Computed values

## single gas-phase pair of neutral V and Cu atoms, lowest electronic state found
scalar-relativistic r²SCAN results
energy of the next electron configuration found above the lowest (1 Å apart): 0.74 eV
energy of the next electron configuration found above the lowest (1.1 Å apart): 0.67 eV
energy of the next electron configuration found above the lowest (1.2 Å apart): 0.62 eV
energy of the next electron configuration found above the lowest (1.3 Å apart): 0.55 eV
energy of the next electron configuration found above the lowest (1.4 Å apart): 0.44 eV
energy of the next electron configuration found above the lowest (1.5 Å apart): 0.29 eV

## Si2ON2 (space group Cmc2_1, No. 36), P at the N position
DD-RSH-CAM results
remark: the host's gap may be too wide
transition level above valence band (+1/0): 1.81 eV
transition level below conduction band (+1/0): 6.30 eV
transition level above valence band (0/-2): 6.87 eV
transition level below conduction band (0/-2): 1.24 eV

## self-trapped holes (a peroxide at charge +2) in amorphous In-Ga-Zn oxide (In:Ga:Zn = 3:2:1), on atoms within a few Å of an O site at the top of the valence band, originally bonded to Ga at 1.96 Å, Zn at 1.97 Å, Zn at 2.04 Å, In at 2.32 Å
HSE06 results
remark: a learned potential made the glass; not checked against measurements, and a related check on crystals missed; a single hole may be bound too weakly; one site in one model
transition level below conduction band (+2/+1): 1.14 eV
transition level below conduction band (+1/0): 1.65 eV
transition level above valence band (+2/+1): 1.36 eV
transition level above valence band (+1/0): 0.85 eV

## single gas-phase pair of neutral Li and Al atoms, lowest electronic state found, head-on collision, by centre-of-mass energy
scalar-relativistic CCSD(T) results
remark: not checked against measurements
distance of closest approach (at 1000 eV): 0.1969 Å
distance of closest approach (at 3000 eV): 0.1028 Å

## reaction SiN(CH3)2* → N(CH3)2* + Si* on Si-terminated TiSi(210) (axes b < c < a)
rev-vdW-DF2 results
N-Si distance in the transition state (breaking bond): 2.71 Å
magnitude of the transition state's imaginary frequency (rigid slab): 145 cm-1
net Bader charge on the adsorbate in the transition state: -0.67 e
zero-point correction to the forward barrier: -0.06 eV

## F-Si(100) surface (2×1, 1 F on each dimer atom), etch step (*Ge)(*Si)(*SiF)SiF + HF(g) → (*Si)(*SiF)SiF2 + *GeH (HF breaking the Si-Ge back bond; Ge in place of one of the site's Si neighbours), 1.18 nm² cell
r²SCAN+rVV10 results
remark: not checked against measurements
adsorption energy before reaction (negative if bound): -0.41 eV
reaction energy (from the separated reactants to the product): -0.66 eV

## a-InGaZnO4 (6.9 OH/nm²), N atom (bonded to 3 H, and to Ga of the surface; donating an H bond to O) of intact adsorbed NH3, coverage 0.86 per nm²
r²SCAN ΔSCF on r²SCAN+rVV10 geometries results
remark: not checked against measurements; one small patch, and a learned potential made the glass; the surface is metastable, as it has a lower form
core-level N 1s binding-energy shift (relative to N bonded to 3 H in gaseous NH3): -0.16 eV
initial-state part of the N 1s shift (relative to N bonded to 3 H in gaseous NH3): 1.84 eV
final-state (screening) part of the N 1s shift (relative to N bonded to 3 H in gaseous NH3): -2.00 eV

## silicon-rich amorphous SiN:H network in which H makes up 13% of the atoms (Si52N56H16 cell), reaction Si-N + NH3 → Si-NH2 + H-N of one molecule with one Si-N bond, at one 1.78 Å bond picked as typical, with the attacked Si bonded to 3 N and 1 Si, and the leaving N to 3 Si at angles of 116° and 122° to the bond, with the molecule beside it, before it reacts
r²SCAN+rVV10 results
remark: the glass is a bond-switching model
distance from the attacked Si to the leaving N: 1.79 Å
distance from the attacked Si to the molecule's N: 3.77 Å
distance from the molecule's N to the transferred H: 1.02 Å
distance from the leaving N to the transferred H: 4.11 Å

## β-Ga2O3 (space group C2/m), As on O's site, in its lowest form at each charge
r2SCAN results
remark: not checked against measurements
relaxation volume (charge +1, Fermi level at the valence band top): 17.5 Å³
relaxation volume (charge +1, Fermi level at the conduction band bottom): 24.8 Å³
slope of the formation energy with tensile biaxial strain in the (001) plane (charge +1, Fermi level at the valence band top): -414 meV/%
slope of the formation energy with tensile strain under uniaxial stress along [100] (charge +1, Fermi level at the valence band top): -120 meV/%

## Sr2Au6Zn3 (space group R-3c, No. 167), r2SCAN structure
HSE06 + Boltzmann transport with a constant relaxation time results
remark: the same calculation in r2SCAN missed its lab check on Hall coefficients for a constant mean free path; the mean Hall coefficient's sign depends on the scattering that is assumed
ordinary weak-field Hall coefficient at 295 K (negative if electron-like) (field along a): -1.13 ×10⁻¹⁰ m³/C
ordinary weak-field Hall coefficient at 295 K (negative if electron-like) (field along c): 2.33 ×10⁻¹⁰ m³/C
ordinary weak-field Hall coefficient at 295 K (negative if electron-like) (averaged over directions): 0.025 ×10⁻¹⁰ m³/C

## initially clean monoclinic HfO2(-111) with 3.1 O per nm² each replaced by 2 F, removal of one surface atom as HfF4(g), 1.31 nm² cell
rev-vdW-DF2//r²SCAN+rVV10 results
remark: not checked against measurements; an upper bound
removal energy (at the easiest site found, with any ligands taken from the surface): 5.83 eV

## surface step H2O* + I* → HI* + OH* on the Al/Sc-terminated (111) face of Al3Sc
rev-vdW-DF2 results
remark: not checked against measurements
reaction energy (each species adsorbed separately): 0.64 eV

## water-induced Si–Si bond scission in the Si(SiH3)2(OH)-SiH3 cluster model of silicon in aqueous solution, no further explicit waters, etchant at 1 mol/L, direct path with no adduct
ωB97M-V/SMD//B3LYP-D4 results
remark: this method missed its lab check
Gibbs energy barrier at 25 °C (largest rise from the reactants or any minimum reached first): 146.4 kJ/mol
log10 of the Eyring rate per bond in s⁻¹ (25 °C, in pure water): -12.8

## amorphous In-Zn oxide (In:Zn = 2:1), In atom (neighbours O at 2.02, 2.04, 2.29, 2.30 and 2.31 Å; nearest metal Zn at 3.11 Å; 5.12 Å from the defect) at an O vacancy holding one H (charge 0; as H on metal; the missing O was bonded to 3 In; nearest metals In at 1.7 Å, Zn at 2.4 Å, In at 2.5 Å, Zn at 2.5 Å and Zn at 3.2 Å)
r2SCAN results
remark: not checked against measurements; a learned potential made the glass; the structure isn't a minimum in HSE06; it may ionize in a larger cell; this method's Ga and In couplings were 30 to 70% too small in two measured radicals; the isotropic part lacks core polarization; this form is never the stable one in HSE06
isotropic ¹¹⁵In hyperfine coupling: 24.3 MHz
principal ¹¹⁵In hyperfine value (smallest in size): 23.9 MHz
principal ¹¹⁵In hyperfine value (middle in size): 24.0 MHz
principal ¹¹⁵In hyperfine value (largest in size): 25.0 MHz

## bare Cu(111), reaction [Cl]* + Ru(EtCp)2 → EtCp* + [Cl]Ru(EtCp) (Ru(EtCp)2 = bis(ethylcyclopentadienyl)ruthenium) at a full inhibitor layer of trichloro(propyl)silane (bound by Si(nPr)Cl3 → SiC3H7Cl2* + Cl*; 2.0 per nm²), less one molecule per cell,, 1.48 nm² cell
rev-vdW-DF2//r²SCAN+rVV10 results
remark: not checked against measurements; a lower path may exist; from a constrained structure, not a true saddle; the products lie above the transition state
transition-state energy (relative to the separated reactants): 1.52 eV

## gaseous Sn(OtBu)3, name: tris(tert-butoxo)tin
ωB97X-D3(BJ) results
zero-point energy: 10.307 eV

## gaseous Zn(CH2tBu), name: (neopentyl)zinc
ωB97M-V//ωB97X-D3(BJ) results
remark: not checked against measurements
adiabatic ionization energy: 6.73 eV

## W-terminated WC-type WC(0001) / fcc Rh(111) junction, listed from the bottom up, matched at 13:16 surface cells, strained by up to 1.2%, each crystal's close-packed rows turned from the last one's by 14°
RPBE results
remark: the same calculation in r2SCAN missed its lab check; an idealized interface; a lower structure may exist
work of adhesion (between the lower WC and the upper Rh): 4.54 J/m²

## amorphous Si3N4 surface with 4.3 NH2 nm⁻² and 4.3 NH nm⁻², AlCl3 adsorbed, 1.16 nm² cell
transition-state theory on rev-vdW-DF2//r²SCAN+rVV10 results
remark: not checked against measurements; one patch of a glass that a learned potential made; the slab has a lower form
Arrhenius activation energy of molecular desorption (250 °C): 2.22 eV
log10 of the rate constant of molecular desorption in s⁻¹ (150 °C): -9.4
log10 of the rate constant of molecular desorption in s⁻¹ (250 °C): -4.4
log10 of the rate constant of molecular desorption in s⁻¹ (350 °C): -0.9
log10 of the rate constant of molecular desorption in s⁻¹ (450 °C): 1.5

## reaction NH* + O* → OH* + N* on Si-terminated CoSi2(111) precovered with 5.4 SiCl per nm², 1.12 nm² cell
RPBE//rev-vdW-DF2 results
remark: not checked against measurements; the products may have a lower form, or attract
reaction energy (each species adsorbed separately): 0.54 eV

## single gas-phase pair of neutral Ta and Bi atoms, lowest electronic state found, spin-unrestricted
scalar-relativistic r²SCAN results
expectation value of S² (1 Å apart): 0.00
expectation value of S² (1.1 Å apart): 0.00
expectation value of S² (1.2 Å apart): 2.01
expectation value of S² (1.3 Å apart): 2.01
expectation value of S² (1.4 Å apart): 2.19
expectation value of S² (1.5 Å apart): 2.34

## the gas-phase dissociation Re(O)Me → ReMe + O
B2GP-PLYP-D3(BJ)//ωB97X-D3(BJ) results
remark: not checked against measurements; includes a large, rough spin-orbit shift
bond dissociation energy at 0 K: 6.66 eV

## the aqueous cleavage of the Si-H bond of Si(OSiH3)3-H (a cluster model of silicon's native oxide) by HF with acetic acid, 3 further explicit waters, etchant at 1 mol/L, its parts already together, associative path
LC-ωPBE-D3(BJ)/SMD//B3LYP-D4 results
remark: this method missed its lab check; the change with temperature is unreliable
log10 of the Eyring rate per bond in s⁻¹ (80 °C, 1 mol/L of preassociated etchant): -1.1

## bare TiN(100), reaction [C5H9O2]* + MoO2Cl2 → Cl* + [C5H9O2]MoO2Cl* at a full inhibitor layer of pivalic acid (bound by tBuCOOH → C5H9O2* + ½ H2; 3.9 per nm²), 1.78 nm² cell
r²SCAN+rVV10 results
remark: not checked against measurements; from a constrained structure, not a true saddle; its electronic state is in doubt; the reference layer relaxed to a lower form
transition-state energy (relative to the separated reactants): 2.45 eV

## Ga-doped wurtzite Al0.67Sc0.33N with Ga on 8.33% of cation sites, (0001) film at +3% biaxial strain, one quasi-random Al28Sc16Ga4N48 cell, single domain
PBEsol results
remark: the same calculation in r2SCAN+rVV10 missed its lab check
piezoelectric constant d33,f of a clamped film (along its normal): 32.67 pm/V

## NH3 adlayer on the Al-terminated θ-CuAl2(001) surface, 1.46 nm² cell
rev-vdW-DF2 results
remark: at best metastable in rev-vdW-DF2; the program warned about an electronic state
work function (6.8 per nm²): 2.26 eV
mean Bader charge per adsorbate (6.8 per nm²): -0.24 e

## gas-phase dissociation EtCHO → C2H5 + HCO, parent molecule: propanal
B2GP-PLYP-D3(BJ)//ωB97X-D3(BJ) results
remark: not checked against measurements
bond dissociation energy at 0 K: 3.43 eV

## monoclinic As2Se3 (space group P21/c), interstitial N
HSE06 + a hydrogenic model with r²SCAN's band mass results
remark: a lower state may be missing; this method missed its lab check
transition level above valence band (0/-1): 0.08 eV
transition level below conduction band (0/-1): 1.98 eV

## regular As-As bond near the Al2O3/As-terminated In0.5Ga0.5As(001) interface, 1.2 Å into the In0.5Ga0.5As from interface 2, the lower As-terminated (001) face of In0.5Ga0.5As against Al2O3, total charge 0, reaction: As-As + H2 → As-H + H-As
r²SCAN+rVV10 + transition-state theory with a kT/h prefactor results
remark: one path at one site in one model; a higher saddle may be missing; more than one step, with one saddle converged; not checked against measurements
log10 of the zero-point-corrected forward rate per second (at 125 °C): 2.0
log10 of the zero-point-corrected forward rate per second (at 400 °C): 6.7
log10 of the zero-point-corrected reverse rate per second (at 125 °C): 1.7
log10 of the zero-point-corrected reverse rate per second (at 400 °C): 6.5

## single gas-phase pair of neutral O and Te atoms, lowest electronic state found, spin-unrestricted
scalar-relativistic Hartree-Fock results
remark: unlike r2SCAN's
net number of unpaired spins (0.4 Å apart): 2

## gas-phase reaction Zr(OMe)3(SMe) → Zr(OMe)3 + SMe
ωB97M(2)//PBE0-D3(BJ) results
remark: not checked against measurements
bond dissociation enthalpy at 298 K: 350.6 kJ/mol

## zinc-blende GaSb (space group F-43m, No. 216), B interstitial
DD-RSH-CAM results
remark: an unsure finite-size correction; a lower state may be missing; the guest may have taken a host atom's site; spin-orbit coupling matters here, and is left out; this method missed its lab check
transition level above valence band (+1/-1): 0.64 eV
transition level below conduction band (+1/-1): 0.38 eV